Formula	Case	Theory	Remark	Change in adsorption energy from the clean surface (positive if weaker) [eV]
Ru(Me-amd)2(CO)2 adsorbed on Ru(0001) precovered with 13.2 Al per nm²	1.59 nm² cell, Me-amd: N,N'-dimethylacetamidinate	RPBE//rev-vdW-DF2	the same calculation in rev-vdW-DF2 missed its lab check on clean surfaces; the search may have missed a lower arrangement of the layer; the clean surface was searched harder than the layer; it binds differently on the clean surface	1.16
hydrogen adatom on the (110) face of molybdenum with a pre-existing adlayer of 2.3 2,4-pentanedionate ligands per nm²	1.75 nm² cell, acac: acetylacetonate	r2SCAN+rVV10//rev-vdW-DF2	the same calculation in rev-vdW-DF2 missed its lab check on clean surfaces; the layer has a lower arrangement that the search missed; the clean surface's cell may differ in width	-0.07
SiH$_3$Cl on the Si-terminated CoSi$_2$(111) surface bearing 1.3 N,N′-diisopropylacetamidinate ligands per nm²	1.49 nm² cell, iPr-amd: N,N'-diisopropylacetamidinate	rev-vdW-DF2	this method missed its lab check on clean surfaces; the clean surface's cell may differ in width	-0.09
COOH adsorbed on the (111) face of iridium with an existing adlayer of 1.2 EtCp/nm²	lateral cell area: 1.61 nm²	r2SCAN+rVV10//rev-vdW-DF2	the same calculation in rev-vdW-DF2 missed its lab check on clean surfaces; the clean surface's cell may differ in width	-0.10
Ni(CO)$_4$ on the Ni/Si-terminated (111) surface of NiSi at an initial I coverage of 4.3 atoms nm⁻²	lateral cell area: 1.16 nm²	optB88-vdW//rev-vdW-DF2	the same calculation in rev-vdW-DF2 missed its lab check on clean surfaces; an adsorbed state may be short-lived; it binds differently on the clean surface	0.57